Simulation summary

GGA-PBEsol run on FeTi2O5 (Cmcm), (001) surface, 10.0 Å film finished: largest spin moment on one atom = 3.311 μB
GGA-PBEsol run on Sr3InCrO6 (R-3c) (remark: not the ground state) finished: largest spin moment on one atom = 2.434 μB
r²SCAN run on MnPtCuAl (F-43m), (110) surface, 4.2 Å film finished: largest spin moment on one atom = 4.319 μB
HISS run on Ba2TiMnSe6, (10-10) film, about 12 Å thick (remark: not the ground state) finished: largest spin moment on one atom = 3.713 μB
r²SCAN run on Mg2PbMnO6 (R3) finished: largest spin moment on one atom = 2.656 μB
EV93 run on LiLa2FeO6 (R-3) (remark: not the ground state) finished: largest spin moment on one atom = 2.391 μB
r2SCAN+rVV10 run on LaCrS3 (Pnma), (010) surface, 5.7 Å film finished: largest spin moment on one atom = 2.838 μB
LDA+U run on Sc2MnTeO8 (Cmmm) finished: largest spin moment on one atom = 3.016 μB